Calculated properties

CuPt-ordered InGaSb2, neutral V_In, 28-atom supercell, elemental reference states by SevenNet-0 (machine-learned potential) => defect formation energy 1.19 eV
L12 PtAu3 [Pm-3m], neutral Au interstitial, 32-atom cell, Pt-rich by PET-OMAD-S (machine-learned potential) => defect formation energy 4.78 eV
Hf3Zr2N5 [#12], neutral V_N (next to 5 Hf and 1 Zr), 30-atom supercell, elemental reference states by PBE => defect formation energy 3.29 eV
Au2Cu [P-3m1], neutral H interstitial, 27-atom cell, Au-rich by PBEsol (remark: doubtful: it includes the strain energy of another functional's geometry) => defect formation energy 0.06 eV
GeSi2O6 [#5], neutral V_Ge, 36-atom supercell, elemental reference states by PBE (remark: doubtful: it includes the strain energy of another functional's geometry) => defect formation energy 12.21 eV
BaRuNiAs2 [#119], neutral V_Ba, 25-atom supercell, elemental reference states by MACE-MPA-0 (machine-learned potential) => defect formation energy 2.43 eV
Mg2GeSiN4 [#7], neutral Si_Ge, 32-atom supercell, elemental reference states by rev-vdW-DF2 (remark: doubtful: it includes the strain energy of another functional's geometry) => defect formation energy -2.62 eV
Ti2NbAl9 [#12], neutral Nb_Ti, 36-atom supercell, elemental reference states by r²SCAN => defect formation energy -0.16 eV
B4AlNSb4 [Cm], neutral Al-on-B antisite (site 3 of 4), 30-atom cell, from the pure elements by PET-OMAD-S (machine-learned potential) => defect formation energy 1.02 eV
Zr4CrN5 [#71], neutral V_Zr (site 1 of 2), 30-atom supercell, elemental reference states by PBEsol => defect formation energy 3.28 eV
Hf2Zr3NbN6 [#10], neutral O_i, 24-atom supercell, elemental reference states by PBE (remark: doubtful: it includes the strain energy of another functional's geometry) => defect formation energy 0.06 eV
ZnSnN2 [P-6m2], neutral Zn-on-Sn antisite, 32-atom cell, from the pure elements by MACE-MPA-0 (machine-learned potential) => defect formation energy 0.00 eV
Mg2GeSiO6 [#146], neutral V_O (site 1 of 2), 40-atom supercell, elemental reference states by MS2 (remark: doubtful: it includes the strain energy of another functional's geometry) => defect formation energy 6.09 eV
gamma-brass (Cu5Zn8), neutral Cu_Zn (11-fold site), 26-atom supercell, Zn-rich conditions by PBE (remark: doubtful) => defect formation energy 0.34 eV
V6Ni16Si7 [Fm-3m], neutral Si vacancy (site 2 of 2), 29-atom cell, from the pure elements by PET-OMat-S (machine-learned potential) => defect formation energy 2.70 eV
NbMo3S5Se3 [P3m1], neutral Se-on-S antisite (site 3 of 5), 36-atom cell, from the pure elements by PBE+D3(BJ) => defect formation energy 0.59 eV
Ti6SeS5 [#187], neutral N_i, 36-atom supercell, elemental reference states by PET-OMat-S (machine-learned potential) => defect formation energy 1.20 eV
TaNbP2 [Cm], neutral Ta vacancy (site 3 of 3), 36-atom cell, from the pure elements by r²SCAN => defect formation energy 4.51 eV
Al5PAs3Sb [#160], neutral V_As (site 1 of 3), 70-atom supercell, elemental reference states by SevenNet-0 (machine-learned potential) => defect formation energy 3.27 eV
GeSi5N8 [#82], neutral N_i, 28-atom supercell, elemental reference states by r2SCAN+D3(BJ)-ATM (remark: doubtful: it includes the strain energy of another functional's geometry) => defect formation energy 4.12 eV
β-trisilicon tetranitride, neutral V_N (site 2 of 2), 28-atom supercell, Si-rich conditions by PET-OMat-S (machine-learned potential) => defect formation energy 2.69 eV
zinc monoxide (ZnO), neutral V_O, 36-atom supercell, O-rich conditions by LDA (remark: doubtful: it includes the strain energy of another functional's geometry) => defect formation energy 4.68 eV
ZrTiCoSi2 [#119], neutral Si_Ti, 25-atom supercell, elemental reference states by SevenNet-0 (machine-learned potential) => defect formation energy 1.17 eV
Si3C [#115], neutral V_C, 32-atom supercell, Si-rich conditions by PBE => defect formation energy 2.12 eV
WMoO4 [P-6m2], neutral Mo vacancy, 24-atom cell, from the pure elements by PBEsol (remark: doubtful: it includes the strain energy of another functional's geometry) => defect formation energy 6.47 eV
PtNiSi2 [P4mm], neutral Ni vacancy, 32-atom cell, from the pure elements by MACE-MPA-0 (machine-learned potential) => defect formation energy 1.46 eV
Ti3AlC [#221], neutral O_i, 40-atom supercell, elemental reference states by LAK (remark: doubtful: it includes the strain energy of another functional's geometry) => defect formation energy -4.22 eV
Hg3Zn2SeTe4 [Cm], neutral Cu interstitial, 30-atom cell, from the pure elements by PBEsol => defect formation energy 1.42 eV
ZnCd3S4 [#215], neutral Cd_i, 32-atom supercell, elemental reference states by r²SCAN => defect formation energy 2.77 eV
MnFe2Pd3Ni6 [#6], neutral Fe_Pd (next to 2 Fe, 2 Mn, 6 Ni and 2 Pd), 24-atom supercell, elemental reference states by PBEsol => defect formation energy 0.35 eV
CdBiO2Br [#11], neutral Cd_i, 30-atom supercell, elemental reference states by AM05 (remark: doubtful: it includes the strain energy of another functional's geometry) => defect formation energy 2.06 eV
Hf3ZrO8 [#111], neutral V_O (next to 2 Hf), 24-atom supercell, elemental reference states by SevenNet-l3i5 (machine-learned potential) => defect formation energy 6.37 eV